{"compound": "Sr2Zn3(PO4)2(TeO3)2", "space_group": "P21/c", "method": "r2SCAN meta-GGA", "⟨q_Bader⟩(Sr) [e]": 1.69, "⟨q_Bader⟩(Zn) [e]": 1.39, "⟨q_Bader⟩(P) [e]": 3.86, "⟨q_Bader⟩(Te) [e]": 2.38, "⟨q_Bader⟩(O) [e]": -1.43}
{"compound": "CrNi3Sb4", "space_group": "P-3m1", "method": "r2SCAN meta-GGA", "E_f [eV/atom]": -0.2}
{"compound": "TlAuUS3", "space_group": "Cmcm", "method": "r²SCAN+rVV10", "net spin moment [μB/atom]": 0.0}
{"compound": "Cs2InI5", "space_group": "I4mm", "method": "r²SCAN+rVV10", "m_e* in the ab plane [m₀]": 0.39, "effective mass of electrons along the crystallographic c axis [m₀]": 0.64}
{"compound": "C16H16Au2Cl4CuN10", "space_group": "C2/m", "method": "HSE06 hybrid DFT", "largest absolute integrated magnetization in any Cu atomic sphere [Bohr magnetons]": 0.75}
{"compound": "La2O2(CO3)", "space_group": "Ama2", "method": "r2SCAN meta-GGA", "energy above the convex hull [meV per atom]": 23, "crystal binding energy relative to isolated atoms [eV/atom]": 6.74, "ρ_calc [g/cm3]": 5.33}
{"compound": "BiMoO4F", "space_group": "C2/m", "method": "r2SCAN meta-GGA", "elastic tensor component C11 [GPa]": 58.6, "elastic tensor component C12 [GPa]": 21.4, "elastic tensor component C13 [GPa]": 38.4, "elastic tensor component C22 [GPa]": 151, "elastic tensor component C23 [GPa]": 17.5, "elastic tensor component C33 [GPa]": 83.0}
{"compound": "CuCmO2", "space_group": "R-3m", "method": "r²SCAN shifted to the HSE06 gap", "absorption threshold for vertical transitions at α = 1 μm⁻¹ [eV]": 4.02, "computed onset–gap separation (E_onset − E_gap) [eV]": 0.29, "absorption threshold for vertical transitions at α = 10 μm⁻¹ [eV]": 4.22, "optical absorption coefficient for vertical transitions at a wavelength of 589 nm [per μm]": 0.00, "ideal solar cell efficiency for a 0.5 μm thick absorber with direct absorption only [%]": 0.0}